- reaction Rh(hfac)(CO)2* → Rh(CF3C(O)CC(CF3)O)(CO)2* + H* on Rh(211) precovered with 5.6 Al per nm², 1.78 nm² cell, hfac: hexafluoroacetylacetonate: rev-vdW-DF2 (remark: this method missed its lab check on clean surfaces' barriers; the barrier may be too low, as DFT didn't follow the whole path) transition-state energy relative to the gas-phase reactant -3.30 eV
- surface reaction CH3CH2I(ads) → C2H5(ads) + I(ads) on Cp-covered Mo(110) (2.3 Cp nm⁻²), cell cross-section 1.75 nm^2: RPBE//rev-vdW-DF2 (remark: any barrier to entering the layer is left out) transition-state energy relative to the gas-phase reactant 0.23 eV
- reaction Ru(dmbd)(CO)3* → Ru(dmbd)(CO)2* + CO* on Ru(10-15) precovered with 11.8 H per nm², 1.69 nm² cell, dmbd: 2,3-dimethylbutadiene: rev-vdW-DF2 (remark: this method missed its lab check on clean surfaces' barriers) transition-state energy relative to the gas-phase reactant -2.63 eV
- conversion of adsorbed NH3 to adsorbed NH2 plus adsorbed hydrogen on Ir(111) covered beforehand by 1.9 hfac per nm², 1.61 nm² cell, hfac: hexafluoroacetylacetonate: rev-vdW-DF2 (remark: this method missed its lab check on clean surfaces' barriers; any barrier to entering the layer is left out) transition-state energy relative to the gas-phase reactant 0.09 eV